Calculated properties

Within DFT (LDA), Ba2Cu2HfS5 in C2/m, monoclinic (remark: doubtful: it includes the strain energy of another functional's geometry) is found to have a formation energy per atom of -1.6 eV/atom.
AgTaWMo in Pm, monoclinic was studied in r2SCAN+rVV10, where its formation energy per atom equals 0.3 eV/atom.
Within DFT (r2SCAN), Sn2Bi2Te5 in Cm, monoclinic is found to have a formation energy per atom of -0.2 eV/atom.
Within DFT-PBEsol, Ag3PS4 in Pmn2_1, orthorhombic is found to have a formation energy per atom of -0.2 eV/atom.
Within DFT-PBEsol, CaPdAu6 in I4/mmm is found to have a formation energy per atom of -0.3 eV/atom.
BaSrAg4S4 in C2/m was studied in DFT (LDA), where its formation energy per atom equals -1.0 eV/atom.
Zr2Cu2GaAl in P-6m2, hexagonal was studied in DFT (LDA) (remark: doubtful: it includes the strain energy of another functional's geometry), where its formation energy per atom equals -0.4 eV/atom.
Within DFT (r2SCAN), Ga2Al2NSb3 in R3m, rhombohedral is found to have a formation energy per atom of 0.0 eV/atom.
Within DFT-PBEsol, MgZnGe in F-43m, cubic is found to have a formation energy per atom of -0.1 eV/atom.
Mo2Pb3Sb in Fmm2, orthorhombic was studied in AM05 (remark: doubtful: it includes the strain energy of another functional's geometry), where its formation energy per atom equals 0.3 eV/atom.
Ag2SbAlSe4 in I-4, tetragonal was studied in hybrid DFT (HSE06), where its formation energy per atom equals -0.4 eV/atom.
Within DFT-PBEsol, RbMg4P2Bi in P4/mmm, tetragonal is found to have a formation energy per atom of -0.5 eV/atom.
Ta3Ga in Pmmn, orthorhombic was studied in DFT (r2SCAN), where its formation energy per atom equals 0.0 eV/atom.
Within DFT-PBEsol, In3AlN3P in Cm, monoclinic is found to have a formation energy per atom of -0.2 eV/atom.
NbSi in Fm-3m, cubic was studied in DFT-PBEsol, where its formation energy per atom equals -0.3 eV/atom.
SrAg2S2 in I4/mmm, tetragonal was studied in DFT (LDA), where its formation energy per atom equals -0.9 eV/atom.